First-principles data

When an O atom (bonded to 3 In; to 4 In without the defect; 3.42 Å from the defect) at an O vacancy (charge +2; the missing O was bonded to 4 In; nearest metals In at 2.2 Å, In at 2.6 Å, In at 2.7 Å, In at 3.1 Å and In at 3.6 Å) in amorphous 3:1:1 indium-gallium-zinc oxide is calculated with LAK on r2SCAN geometries (remark: such values missed their lab check; a learned potential made the glass), the oxygen-17 quadrupolar coupling C_Q is -3.62 MHz.
When an O atom (bonded to 4 In; 3.18 Å from the defect) at interstitial H (charge +1; as a hydroxyl; nearest metals In at 2.6 Å, In at 2.7 Å, In at 2.7 Å, In at 2.9 Å and In at 2.9 Å) in glassy In2O3 is calculated with LAK on r2SCAN geometries (remark: such values missed their lab check; a learned potential made the glass), the oxygen-17 quadrupolar coupling C_Q is 1.50 MHz.
We ran DFT (r2SCAN) on an O atom (bonded to 4 In; to 5 In without the defect; 3.68 Å from the defect) at an O vacancy holding one H (charge -1; as H on metal; the missing O was bonded to 3 In and 1 Ga; nearest metals Ga at 1.9 Å, In at 2.4 Å, In at 2.6 Å, In at 2.7 Å and In at 3.1 Å) in amorphous InGaO_x (In/Ga = 1/1) (remark: such values missed their lab check; a learned potential made the glass; it may ionize in a larger cell; metals trap two of the electrons, and in HSE06 such forms are almost never as stable as charge +1; includes a lasting rearrangement of the glass) and found that its oxygen-17 quadrupolar coupling C_Q is 1.72 MHz and its ηQ is 0.65.
We ran r2SCAN with semicore states on an O atom (bonded to 3 Ga and 1 Zn at 1.90 to 2.29 Å) in amorphous Ga-Zn oxide (Ga:Zn = 5:1) (defect-free, quenched sample 7) (remark: such values missed their lab check; a learned potential made the glass) and found that its oxygen-17 quadrupolar coupling C_Q is -3.65 MHz.
We ran HSE06 on r2SCAN geometries on an O atom (bonded to 2 In and 2 Ga; 2.93 Å from the defect) at interstitial H (charge -1; as a hydroxyl; nearest metals Ga at 2.4 Å, In at 2.7 Å, Ga at 2.8 Å, Ga at 3.0 Å and Ga at 3.0 Å) in amorphous 3:2:1 indium-gallium-zinc oxide (remark: such values missed their lab check; a learned potential made the glass; metals trap two of the electrons, and in HSE06 such forms are almost never as stable as charge +1) and found that its oxygen-17 quadrupolar coupling C_Q is 2.84 MHz.
We ran LAK on r2SCAN geometries on an O atom (bonded to 2 In and 1 Zn; 3.38 Å from the defect) at interstitial H (charge -1; as a hydroxyl; nearest metals Zn at 2.3 Å, Zn at 2.4 Å, In at 2.4 Å, Zn at 2.5 Å and Ga at 3.3 Å) in amorphous 2:1:2 indium-gallium-zinc oxide (remark: such values missed their lab check; a learned potential made the glass; it may ionize in a larger cell; metals trap two of the electrons, and in HSE06 such forms are almost never as stable as charge +1) and found that its oxygen-17 quadrupolar coupling C_Q is 4.30 MHz.
We ran LAK on r2SCAN geometries on an O atom (bonded to 1 In and 2 Ga at 1.83 to 2.10 Å) in amorphous InGaO_x (In/Ga = 1/2) (defect-free, melt-quenched sample 4) (remark: such values missed their lab check; a learned potential made the glass) and found that its oxygen-17 quadrupolar coupling C_Q is 5.53 MHz.
When an O atom (bonded to 3 In and 1 Zn; 3.17 Å from the defect) at an O vacancy holding two H (charge +2; as one H on metal and a hydroxyl; the missing O was bonded to 3 In and 1 Zn; nearest metals Zn at 1.8 Å, In at 2.2 Å, In at 2.3 Å, In at 2.8 Å and In at 3.0 Å) in amorphous InZnO_x (In/Zn = 1/1) is calculated with DFT (r2SCAN) (remark: such values missed their lab check; a learned potential made the glass; the sign means little, as η is near 1), the oxygen-17 quadrupolar coupling C_Q is 1.95 MHz and the ηQ is 0.95.
When an O atom (bonded to 1 In and 3 Zn; 3.47 Å from the defect) at an O vacancy (charge 0; the missing O was bonded to 3 Zn; nearest metals Zn at 1.6 Å, Zn at 1.7 Å, Zn at 2.1 Å, Zn at 3.0 Å and Zn at 3.0 Å) in amorphous 1:1:4 indium-gallium-zinc oxide is calculated with LAK on r2SCAN geometries (remark: such values missed their lab check; a learned potential made the glass), the oxygen-17 quadrupolar coupling C_Q is 2.17 MHz.
We ran DFT (r2SCAN) on an O atom (neighbours Zn at 2.05 Å (which has 5 O), In at 2.07 Å (5 O), In at 2.20 Å (5 O), In at 2.38 Å (6 O); 3.78 Å from the defect) at an O vacancy (charge 0; the missing O was bonded to 3 In and 1 Zn; nearest metals Zn at 1.8 Å, In at 1.8 Å, In at 2.5 Å, In at 2.7 Å and Zn at 3.8 Å) in amorphous InZnO_x (In/Zn = 2/1) (remark: such values missed their lab check; a learned potential made the glass) and found that its oxygen-17 quadrupolar coupling C_Q is 4.37 MHz and its ηQ is 0.51.
We ran r2SCAN with semicore states on an O atom (bonded to 2 Ga and 1 Zn at 1.83 to 2.03 Å) in amorphous Ga-Zn oxide (Ga:Zn = 2:1) (defect-free, quenched sample 4) (remark: such values missed their lab check; a learned potential made the glass; the sign means little, as η is near 1) and found that its oxygen-17 quadrupolar coupling C_Q is 3.88 MHz.
We ran LAK on r2SCAN geometries on an O atom (bonded to 3 Ga and 1 Zn at 1.83 to 2.20 Å) in amorphous Ga-Zn oxide (Ga:Zn = 1:1) (defect-free, quenched sample 6) (remark: such values missed their lab check; a learned potential made the glass) and found that its oxygen-17 quadrupolar coupling C_Q is -2.99 MHz.
We ran LAK on r2SCAN geometries on an O atom (bonded to 1 Ga and 3 Zn; 2.47 Å from the defect) at an O vacancy holding one H (charge -1; as H on metal; the missing O was bonded to 1 Ga and 2 Zn; nearest metals Zn at 1.6 Å, Ga at 1.6 Å, Zn at 2.6 Å, Zn at 2.7 Å and Zn at 3.4 Å) in amorphous 2:1:1 indium-gallium-zinc oxide (remark: such values missed their lab check; a learned potential made the glass; it may ionize in a larger cell; metals trap two of the electrons, and in HSE06 such forms are almost never as stable as charge +1) and found that its oxygen-17 quadrupolar coupling C_Q is 3.77 MHz.
We ran HSE06 on r2SCAN geometries on an O atom (bonded to 2 In and 2 Zn; 2.54 Å from the defect) at two interstitial H from a split H2 (charge 0; as one H on metal and a hydroxyl; the metals nearest to either H are Zn at 1.7 Å, Zn at 1.8 Å, Zn at 2.2 Å, In at 2.6 Å and In at 2.8 Å) in amorphous In-Ga-Zn oxide (In:Ga:Zn = 2:1:3) (remark: such values missed their lab check; a learned potential made the glass) and found that its oxygen-17 quadrupolar coupling C_Q is 2.00 MHz.
When an O atom (bonded to 3 Ga; 3.62 Å from the defect) at interstitial H (charge -1; as H on metal; nearest metals In at 1.9 Å, In at 2.0 Å, Ga at 3.0 Å, Ga at 3.2 Å and In at 3.4 Å) in amorphous In-Ga-Zn oxide (In:Ga:Zn = 2:3:1) is calculated with HSE06 on r2SCAN geometries (remark: such values missed their lab check; a learned potential made the glass; the structure isn't a minimum in HSE06; usually not the lowest form at this charge), the oxygen-17 quadrupolar coupling C_Q is 6.01 MHz.
When an O atom (bonded to 2 In, 1 Ga and 1 Zn at 1.87 to 2.50 Å) in amorphous 1:2:1 indium-gallium-zinc oxide (defect-free, melt-quenched sample 6) is calculated with LAK on r2SCAN geometries (remark: such values missed their lab check; a learned potential made the glass; the sign means little, as η is near 1), the oxygen-17 quadrupolar coupling C_Q is -2.38 MHz.
When an O atom (bonded to 2 Ga and 2 Zn at 1.89 to 2.06 Å) in amorphous GaZnO_x (Ga/Zn = 1/2) (defect-free, melt-quenched sample 3) is calculated with r2SCAN with semicore states (remark: such values missed their lab check; a learned potential made the glass), the oxygen-17 quadrupolar coupling C_Q is -1.50 MHz.
When an O atom (neighbours Ga at 1.84 Å (which has 4 O), Ga at 1.88 Å (5 O), Zn at 1.94 Å (5 O); 2.48 Å from the defect) at interstitial H (charge -1; as H on metal; nearest metals Ga at 1.7 Å, Ga at 1.8 Å, Ga at 2.7 Å, Ga at 2.9 Å and Zn at 3.2 Å) in amorphous 1:4:1 indium-gallium-zinc oxide is calculated with HSE06 on r2SCAN geometries (remark: such values missed their lab check; a learned potential made the glass; usually not the lowest form at this charge), the oxygen-17 quadrupolar coupling C_Q is 5.57 MHz and the ηQ is 0.65.
We ran DFT (r2SCAN) on an O atom (bonded to 3 Ga; 2.99 Å from the defect) at interstitial H (charge +1; as a hydroxyl; nearest metals Ga at 2.3 Å, Ga at 2.5 Å, In at 2.5 Å, Ga at 2.6 Å and Ga at 3.0 Å) in amorphous In-Ga oxide (In:Ga = 1:5) (remark: such values missed their lab check; a learned potential made the glass) and found that its oxygen-17 quadrupolar coupling C_Q is 5.55 MHz and its ηQ is 0.38.
When an O atom (bonded to 3 In at 2.11 to 2.17 Å) in amorphous In-Ga oxide (In:Ga = 3:1) (defect-free, quenched sample 6) is calculated with r2SCAN with semicore states (remark: such values missed their lab check; a learned potential made the glass), the oxygen-17 quadrupolar coupling C_Q is 4.44 MHz.
When an O atom (bonded to 4 Zn at 1.92 to 2.03 Å) (the higher in coupling of 2 such) in amorphous InZnO_x (In/Zn = 1/5) (defect-free, melt-quenched sample 3) is calculated with r2SCAN with semicore states (remark: such values missed their lab check; a learned potential made the glass; the sign means little, as η is near 1), the oxygen-17 quadrupolar coupling C_Q is -1.63 MHz.
When an O atom (bonded to 3 Ga; 3.69 Å from the defect) at an O vacancy (charge +2; the missing O was bonded to 2 Ga; nearest metals Ga at 2.5 Å, Ga at 2.9 Å, Ga at 3.2 Å, Ga at 3.4 Å and Ga at 3.6 Å) in amorphous Ga2O3 is calculated with HSE06 on r2SCAN geometries (remark: such values missed their lab check; a learned potential made the glass; includes a lasting rearrangement of the glass), the oxygen-17 quadrupolar coupling C_Q is 4.41 MHz.
When an O atom (bonded to 4 In; 3.52 Å from the defect) at interstitial H (charge -1; as a hydroxyl; nearest metals Zn at 2.2 Å, In at 2.5 Å, Zn at 2.5 Å, Zn at 2.6 Å and Zn at 2.7 Å) in amorphous InZnO_x (In/Zn = 1/2) is calculated with HSE06 on r2SCAN geometries (remark: such values missed their lab check; a learned potential made the glass; it may ionize in a larger cell; metals trap two of the electrons, and in HSE06 such forms are almost never as stable as charge +1; includes a lasting rearrangement of the glass; the sign means little, as η is near 1), the oxygen-17 quadrupolar coupling C_Q is -1.80 MHz.
We ran r2SCAN with semicore states on an O atom (bonded to 4 In at 2.07 to 2.22 Å) in amorphous 10:1:1 indium-gallium-zinc oxide (defect-free, melt-quenched sample 6) (remark: such values missed their lab check; a learned potential made the glass) and found that its oxygen-17 quadrupolar coupling C_Q is 2.63 MHz.
We ran LAK on r2SCAN geometries on an O atom (bonded to 3 In at 2.08 to 2.11 Å) in amorphous InZnO_x (In/Zn = 5/1) (defect-free, melt-quenched sample 4) (remark: such values missed their lab check; a learned potential made the glass) and found that its oxygen-17 quadrupolar coupling C_Q is 3.56 MHz.
When an O atom (bonded to 2 In and 2 Zn; 3.86 Å from the defect) at interstitial H (charge +1; as a hydroxyl; nearest metals Zn at 2.4 Å, Ga at 2.5 Å, In at 2.7 Å, In at 2.7 Å and In at 3.0 Å) in amorphous 5:1:6 indium-gallium-zinc oxide is calculated with DFT (r2SCAN) (remark: such values missed their lab check; a learned potential made the glass; includes a lasting rearrangement of the glass), the oxygen-17 quadrupolar coupling C_Q is 2.35 MHz and the ηQ is 0.26.
When an O atom (bonded to 4 In; 2.63 Å from the defect) at an O vacancy (charge 0; the missing O was bonded to 4 In; nearest metals In at 1.6 Å, In at 2.2 Å, In at 2.2 Å, In at 2.6 Å and In at 3.6 Å) in amorphous InGaO_x (In/Ga = 2/1) is calculated with HSE06 on r2SCAN geometries (remark: such values missed their lab check; a learned potential made the glass), the oxygen-17 quadrupolar coupling C_Q is -1.52 MHz.
When an O atom (bonded to 2 Ga and 1 Zn; 2.60 Å from the defect) at interstitial H (charge -1; as H on metal; nearest metals Zn at 1.6 Å, Zn at 1.8 Å, Zn at 2.6 Å, Ga at 2.9 Å and Ga at 3.4 Å) in amorphous 1:3:6 indium-gallium-zinc oxide is calculated with HSE06 on r2SCAN geometries (remark: such values missed their lab check; a learned potential made the glass; usually not the lowest form at this charge; includes a lasting rearrangement of the glass), the oxygen-17 quadrupolar coupling C_Q is 4.46 MHz.
When an O atom (bonded to 2 In and 1 Ga; 3.22 Å from the defect) at an O vacancy holding one H (charge +1; as H on metal; the missing O was bonded to 4 In; nearest metals In at 2.0 Å, In at 2.0 Å, In at 2.3 Å, In at 3.6 Å and In at 3.6 Å) in amorphous 5:1:3 indium-gallium-zinc oxide is calculated with DFT (r2SCAN) (remark: such values missed their lab check; a learned potential made the glass), the oxygen-17 quadrupolar coupling C_Q is 4.67 MHz and the ηQ is 0.30.